According to r2SCAN+rVV10, trigonal Mg₃Sc₉O₂ [P3̄m1, no. 164] has a shear modulus of elasticity of 51 GPa and a modulus of elasticity in tension of 124 GPa. According to phonons alone in r2SCAN, at 300 K, hcp zinc has a r2SCAN electron mean free path at 300 K, including any spin-orbit correction of 16.8 nm and a r2SCAN electron-phonon resistivity at 300 K, SOC-corrected where applicable of 6.09 μΩ-cm. According to HSE06 hybrid DFT, rhombohedral InGeTe₃ [R3̄, no. 148] has a theoretical electronic band gap of 1.3 eV. According to AMSET without the carriers' screening of phonons (r2SCAN's bands fitted to HSE06's, with spin-orbit coupling), trigonal Sc₂YN₃ [P3̄m1, no. 164] has a Fröhlich scattering fraction for holes in the impurity-free crystal at 600 K of 99 %, a ratio of the maximum p-type power factor along the best axis to the worst-axis power factor at the same carrier concentration (AMSET, 600 K) of 1.1, a peak thermoelectric power factor (PF) for holes along the most favorable axis calculated with AMSET at 600 K of 14.0 μW/(cm K²), a σ (p = 10¹⁹ cm⁻³, 600 K, AMSET) of 56 S/cm and a μ_h (p = 10¹⁹ cm⁻³, 600 K, AMSET) of 35 cm²/(V s). According to r2SCAN+rVV10, cubic Hg₈Te₇Se [F4̄3m, no. 216] has a crystallographic density D_x of 7.85 g/cm3, an energy above the lowest-energy combination of other phases of 9 meV/atom, an E_coh per atom of 1.78 eV/atom and a N(E_F) of 0.01 per eV per atom. According to perturbation theory (r2SCAN), chalcopyrite copper gallium diselenide [I4̄2d, no. 122] (temperature: 300, bands: hse06, carriers: electrons, doping: 19) has an optical dielectric constant (AMSET input) of 9.6. According to G₀W₀@r2SCAN, ilmenite-type lithium metaarsenate (start: r²SCAN) has a G0W0-corrected r2SCAN minimum direct band gap of 7.58 eV and a smallest vertical gap minus band gap by single-shot GW on r2SCAN orbitals of 0.22 eV. According to MPB, on r2SCAN with the gap of HSE06, orthorhombic GaNaK₂As₂ [Ibam, no. 72] has a minimum pitch between two waveguides at 1310 nm of 1170 nm.